| Crystal | Symmetry | System | Theory | Result |
|---|---|---|---|---|
| triclinic ordered MgSn₀.₇₅Ge₀.₂₅As₂ | P1 | uniaxial [001] strain of +1% | r2SCAN | computed E_gap 1.05 eV |
| CdB2O4 | I4/m | - | r2SCAN | hole effective mass (harmonic mean over directions) 1.502 mₑ |